When gaseous RuF5 (name: ruthenium pentafluoride) is calculated with CCSD(T)//ωB97X-D3(BJ) (remark: not checked against measurements), the vertical electron affinity EA_v is 4.10 eV.
We ran B2GP-PLYP-D3(BJ)//ωB97X-D3(BJ) on gaseous BBr3 (name: boron tribromide) (remark: not checked against measurements) and found that its vertical electron affinity EA_v is 0.24 eV, its EA_adiab is 0.84 eV and its vertical electron detachment energy of the anion is 1.89 eV.
When gaseous Ni(NMe2) (name: (dimethylamido)nickel) is calculated with r2SCAN-D4//ωB97X-D3(BJ) (remark: not checked against measurements), the vertical electron affinity EA_v is 0.78 eV.
We ran B2GP-PLYP-D3(BJ)//ωB97X-D3(BJ) on gaseous Mo(MeCp)2 (name: bis(methylcyclopentadienyl)molybdenum) (remark: not checked against measurements) and found that its vertical electron affinity EA_v is 0.43 eV, its EA_adiab is 0.70 eV and its vertical electron detachment energy of the anion is 0.84 eV.
When gaseous MoO2I (name: iododioxomolybdenum) is calculated with B2GP-PLYP-D3(BJ)//ωB97X-D3(BJ) (remark: not checked against measurements; probably a little low, as the bonds to iodine come out too short), the vertical electron affinity EA_v is 1.95 eV.
We ran PBE0-D3(BJ)//ωB97X-D3(BJ) on gaseous SnOI (name: iodooxotin) (remark: not checked against measurements; probably a little low, as the bonds to iodine come out too short) and found that its vertical electron affinity EA_v is 2.68 eV and its vertical electron detachment energy of the anion is 3.35 eV.
When gaseous RuH (name: ruthenium monohydride) is calculated with ωB97M-V//ωB97X-D3(BJ) (remark: not checked against measurements; spin-contaminated), the vertical electron affinity EA_v is 0.65 eV, the EA_adiab is 0.66 eV and the vertical electron detachment energy of the anion is 0.65 eV.
When gaseous Ni(MeCp)H (name: hydrido(methylcyclopentadienyl)nickel) is calculated with PBE0-D3(BJ)//ωB97X-D3(BJ) (remark: not checked against measurements; the double hybrid and the other functionals disagree), the vertical electron affinity EA_v is 0.88 eV and the EA_adiab is 1.09 eV.
We ran PBE0-D3(BJ)//ωB97X-D3(BJ) on gaseous GeBr2I2 (name: dibromodiiodogermane) (remark: not checked against measurements; probably a little low, as the bonds to iodine come out too short) and found that its vertical electron affinity EA_v is 1.67 eV and its vertical electron detachment energy of the anion is 3.26 eV.
We ran CCSD(T)//ωB97X-D3(BJ) on gaseous TiF2Cl (name: chlorodifluorotitanium) (remark: not checked against measurements; spin-contaminated) and found that its vertical electron affinity EA_v is 1.09 eV.
We ran CCSD(T)//ωB97X-D3(BJ) on gaseous AlH2Br (name: bromodihydridoaluminium) (remark: not checked against measurements) and found that its vertical electron affinity EA_v is 0.16 eV, its EA_adiab is 0.72 eV and its vertical electron detachment energy of the anion is 1.60 eV.
We ran PBE0-D3(BJ)//ωB97X-D3(BJ) on gaseous FeH(CO)4 (name: tetracarbonylhydridoiron) (remark: not checked against measurements; the double hybrid and the other functionals disagree) and found that its vertical electron affinity EA_v is 1.71 eV, its EA_adiab is 2.47 eV and its vertical electron detachment energy of the anion is 3.14 eV.